{"formula": "ordered Zn2PtIn0.5Al0.5", "sg": "P-6m2", "xc": "PET-OMAD-S (machine-learned potential)", "G_VRH [GPa]": 28.82, "aggregate Young's modulus Y (VRH) [GPa]": 80.16, "elastic stiffness coefficient c11 [GPa]": 189.4, "elastic stiffness coefficient c12 [GPa]": 142.3, "elastic stiffness coefficient c13 [GPa]": 59.95, "elastic stiffness coefficient c33 [GPa]": 205.6}
{"formula": "Mg4CsPAs2", "sg": "P4/mmm", "xc": "LDA", "atomic volume [Å³/atom]": 24.6}
{"formula": "Ga6CuCdCa2", "sg": "C222", "xc": "PET-MAD-S 1.6 (machine-learned potential)", "highest zone-center phonon frequency of the computed cell [cm⁻¹]": 248.3, "mixing energy relative to CaCdGa3 and CaCuGa3 in the I-4m2 structure [meV atom⁻¹]": -1.595}
{"formula": "Ga4NAs2Bi", "sg": "I-42m", "xc": "r2SCAN", "remark": "doubtful: the gap is so narrow that the bands may be crossed or inverted", "calculated smallest direct gap [eV]": 0.101}
{"formula": "Ruddlesden-Popper Sr2TiO4", "sg": "I4/mmm", "case": "+0.5% biaxial strain in the (110) plane", "xc": "PET-OMAD-S (machine-learned potential)", "ΔE vs. the undeformed cell [meV atom⁻¹]": 0.558, "average of the two in-plane principal stresses (tension taken as positive) [GPa]": 1.313}
{"formula": "HfSiCSn", "sg": "R3m", "case": "in the unit cell of GeSiCSn", "xc": "r2SCAN", "lowest zone-center optical phonon frequency (negative if imaginary) [cm⁻¹]": -170.8}
{"formula": "SeOCl2", "sg": "P21/m", "xc": "r2SCAN+rVV10", "calculated energy band gap [eV]": 3.11}
{"formula": "MnLa2O4", "sg": "I4/mmm", "xc": "r2SCAN", "remark": "not the ground state", "calculated energy band gap [eV]": 0.00}
{"formula": "ordered Hf0.5Ti0.5SeTe", "sg": "P-3m1", "xc": "rVV10", "remark": "without LO-TO splitting", "highest optical phonon frequency at Γ [cm⁻¹]": 253}
{"formula": "W3Te4S2", "sg": "P1", "xc": "r2SCAN+rVV10", "mean separation ⟨d⟩ between tellurium and its 3 closest neighbors [Å]": 2.729}
{"formula": "BaSrScSbO6", "sg": "Cm", "xc": "PBEsol", "calculated energy band gap [eV]": 3.64}
{"formula": "IrAgS2", "sg": "P-3m1", "xc": "GAM", "elastic stiffness coefficient c11 [GPa]": 154.5, "elastic stiffness coefficient c12 [GPa]": 55.70, "elastic stiffness coefficient c13 [GPa]": 55.27, "elastic stiffness coefficient c33 [GPa]": 67.28, "elastic stiffness coefficient c44 [GPa]": -4.43}